r2SCAN predicts that the (10-11) facet of CsBSe2 (No. 167) (remark: about 0.8 eV less on a face of like energy) has a VBM depth below vacuum (semi-local functional) of 5.23 eV and a depth of the conduction band minimum below the vacuum level in semilocal DFT of 2.42 eV.
r2SCAN gives Ti2RuIr2Si2 (No. 122) a magnetic moment per atom of 0.00 μ_B/atom.
r2SCAN+rVV10 gives Sr3MgCdAs2Se2 (No. 10) a K_0 of 51 GPa.
DD-r2SCANH with spin-orbit coupling gives Rb2CuNbTe4 (Fddd) a lowest direct band-to-band transition energy minus band gap in DD-r2SCANH of 0.36 eV.
r2SCAN gives the (111) facet of Ac2GaN3 (No. 15) a surface formation energy of 1.09 J m⁻².
r2SCAN predicts that the (110) facet of Ga32BiAs8P23 (No. 111) has a surface formation energy of 0.80 J m⁻².
r2SCAN gives Na3V(SO4)3 (R-3) (remark: the magnetic order is undecided) a maximum on-site magnetic moment of 1.55 Bohr magnetons, a saturation magnetization of 0.10 T and an E(lowest non-FM order) − E(FM) of 0.0 meV per magnetic atom.
r2SCAN predicts that the (001) facet of Co3Ni2Pt (No. 5) has a vacuum work function of 5.08 eV.
r2SCAN+U with 0 eV on V predicts that the (111) facet of V2O5 (vanadium pentoxide) (No. 135) (on: anion, u: V 0) has a H adsorption energy at an anion site of -1.05 eV.
r2SCAN predicts that Hf2ZrIn2N2 (No. 166) has an enthalpy of formation of -1.13 eV atom⁻¹.
the study of doping limits (r2SCAN, against HSE06's band edges) predicts that Cd3SiO5 (tricadmium silicate) (No. 129) has an E_F − E_V at the p-type doping limit of 1.09 eV and a depth of the n-type pinning level below the bottom of the conduction band of -1.03 eV.
r2SCAN gives TmTi31C32 (No. 8) a K_0 of 238 GPa.
an optimally tuned hybrid (PBE-based, with a spin-orbit correction) predicts that Ca2CdO3 (No. 12) has a calculated direct–fundamental bandgap difference (optimally tuned hybrid functional) of 0.27 eV.
LDA gives LuMg2 (No. 63) (compare: structure) a volume V calculated within the local density approximation (LDA) of 22.99 A^3/atom, a formation energy in the local density approximation of -0.014 eV atom⁻¹ and a maximum atomic moment m_max within the LDA of 0.00 Bohr magnetons.
r2SCAN gives the (010) facet of Sc2Fe2RuAl (No. 12) a surface formation energy of 1.93 J m⁻².
r2SCAN predicts that Mn3Ir (No. 194) has a K_0 of 136 GPa.
r2SCAN+rVV10 predicts that MnSn3O8 (No. 47) has a modulus of rigidity (G) of 103 GPa and a Young's modulus of 266 GPa.
r2SCAN predicts that a neutral O monovacancy in LiBe2BO4 (No. 31) has a ΔM_tot per vacancy of 0.00 Bohr magnetons.
RPBE gives the (010) facet of Ir6ZnAl5 (No. 65) an E_ad of H using RPBE of -0.52 eV, a RPBE E_ad(OH) of -0.06 eV and a RPBE-calculated ΔE_ads(H) − ΔE_ads(OH) of -0.45 eV.
r2SCAN predicts that a neutral O monovacancy in KAlGeO4 (No. 4) (O-rich) has an energy of formation of 3.62 eV.
r2SCAN+rVV10 predicts that the (01-12) surface of LiSbTe2 (P-3m1) has a surface formation energy of 0.38 J m⁻².
r2SCAN predicts that K3PtHS2O6Cl2 (No. 36) has an enthalpy of formation of -1.62 eV atom⁻¹.
r2SCAN gives the (10-13) facet of NaAg2Te2 (No. 164) a surface formation energy of 0.27 J m⁻².
HSE06 predicts that SiSe2 (P-3m1) has a calculated E_gap of 1.06 eV. In the lab, SiSe2 (phase not stated) shows a band gap of 2.4 eV.
r2SCAN gives HfGe2O6 (Pbcn) a magnetic moment per atom of 0.00 μ_B/atom.
r2SCAN+U+rVV10 gives MoSiO5 (Pnma) a volume per atom of 12.8 A^3/atom.
r2SCAN+rVV10 gives CoSiTe (No. 14) a magnetic moment per atom of 0.00 μ_B/atom.
HSE06 predicts that BaTbMgFeO5 (No. 99) (remark: 4f levels left out) has a calculated min. direct gap of 3.81 eV.
r2SCAN gives the (2-1-11) surface of Pb4CuV3O12 (P-3) (remark: perhaps lowered by a distortion) a surface formation energy of 0.34 J m⁻².
r2SCAN gives Li2LaGdNb20O32 (No. 1) a volume per atom of 13.0 A^3/atom.
r2SCAN gives CaYAlGeO6 (No. 73) a volume per atom of 12.0 A^3/atom.
r2SCAN+U gives La2MgTiO6 (P21/c) a modulus of rigidity (G) of 91 GPa and a Young's modulus of 229 GPa.